Calculated properties

rev-vdW-DF2 predicts that Zr(CH3O)(MeCp)(CH3) adsorbed on Al-terminated D023-ZrAl3(110) has a shortest bond from adsorbate Zr to surface Al of 2.93 Å, a shortest bond from adsorbate C to surface Al of 2.17 Å, a shortest bond from adsorbate O to surface Al of 1.87 Å, a longest Zr-C bond length within the adsorbate of 2.59 Å, a longest C-C bond length within the adsorbate of 1.50 Å and a Zr-O bond length within the adsorbate of 2.20 Å.